r2SCAN+U run on Tl3Cu2NiF9 (P-3m1) finished: states at Fermi level with spin-orbit coupling = 0.11 per eV per atom
r2SCAN run on LaAm2N3 (C2/m) finished: states at Fermi level with spin-orbit coupling = 0.80 per eV per atom
r2SCAN run on trigonal ordered Hf0.5Zr0.5P (P-3m1) finished: states at Fermi level with spin-orbit coupling = 0.29 per eV per atom, cohesive energy with spin-orbit coupling = 6.09 eV/atom
r2SCAN run on tetragonal HfPd6Zn (P4/mmm) finished: states at Fermi level with spin-orbit coupling = 0.62 per eV per atom
r2SCAN+rVV10 run on monoclinic Ba6N3Te (P21/m) finished: states at Fermi level with spin-orbit coupling = 0.10 per eV per atom
r2SCAN run on tetragonal Sr2IrPt3As4 (P-4m2) finished: states at Fermi level with spin-orbit coupling = 0.61 per eV per atom
r2SCAN run on Pt7Ag6 (R-3m) finished: states at Fermi level with spin-orbit coupling = 0.50 per eV per atom
r2SCAN run on BaIr2Sn2 (I4/mmm) finished: states at Fermi level with spin-orbit coupling = 0.77 per eV per atom
r2SCAN+rVV10 run on trigonal Zr2Te2Se (P-3m1) finished: states at Fermi level with spin-orbit coupling = 0.34 per eV per atom
r2SCAN run on NiPtGe (P4/nmm) finished: states at Fermi level with spin-orbit coupling = 0.13 per eV per atom
r2SCAN run on orthorhombic Sc5Ir2In4 (Pbam) finished: states at Fermi level with spin-orbit coupling = 0.44 per eV per atom
r2SCAN run on monoclinic Ta2Nb3W2 (C2/m) finished: states at Fermi level with spin-orbit coupling = 1.00 per eV per atom, cohesive energy with spin-orbit coupling = 7.07 eV/atom
r2SCAN+rVV10 run on tetragonal La5PtSe4 (I4/mmm) finished: states at Fermi level with spin-orbit coupling = 0.54 per eV per atom
r2SCAN run on YbOsF6 (Fm-3m) finished: states at Fermi level with spin-orbit coupling = 1.30 per eV per atom
r2SCAN run on tetragonal Ca2CrPt7P3 (I-4m2) finished: states at Fermi level with spin-orbit coupling = 0.40 per eV per atom, cohesive energy with spin-orbit coupling = 5.02 eV/atom
r2SCAN run on monoclinic Ba2Pt6InGe (C2/m) finished: states at Fermi level with spin-orbit coupling = 0.37 per eV per atom